ScPt3B (space group Pma2)
functional: DFT (r2SCAN)
formation energy: -0.9 eV/atom

K2WMo2ReO12 (space group R-3m)
functional: DFT (r2SCAN)
formation energy: -2.2 eV/atom

K2FeO3 (space group Cmcm)
functional: r2SCAN+U
formation energy: -1.6 eV/atom

TiCl2 (space group P-3m1)
functional: optB86b-vdW
formation energy: -1.7 eV/atom
lab value: formation enthalpy = -513.8 kJ/mol, or -1.775 eV/atom (298 K)

KScSnS4 (space group C2/m)
functional: HSEsol
formation energy: -1.4 eV/atom

Zn2Ni3O8 (space group R-3m)
functional: r2SCAN+U
formation energy: -0.9 eV/atom

PbPt6O8 (space group Pm-3)
functional: DFT (r2SCAN)
formation energy: -0.6 eV/atom

KN3H (space group P1)
functional: hybrid DFT (HSE06)
formation energy: -0.1 eV/atom

Sc2WO6 (space group P2/c)
functional: r2SCANh
formation energy: -3.2 eV/atom

Na8Li(CN2)3(N3)3 (space group Pm-3m)
functional: DFT (r2SCAN)
formation energy: -0.4 eV/atom

ordered Na2AlTa0.5Nb0.5O5 (space group P2_1)
functional: DFT (r2SCAN)
formation energy: -2.8 eV/atom

Be4Ge3O10 (space group Pmn2_1)
functional: DFT (r2SCAN)
formation energy: -2.3 eV/atom

CdBe4Te5 (space group I-4m2)
functional: r2SCAN+rVV10
formation energy: -0.4 eV/atom

Cu3AgZn4 (space group I4/mmm)
functional: DFT (r2SCAN)
formation energy: -0.1 eV/atom

CaGd2ThAs4 (space group P2/c)
functional: r2SCAN+rVV10
formation energy: -1.7 eV/atom

Pb2S5 (space group C2)
functional: optB86b-vdW
formation energy: -0.3 eV/atom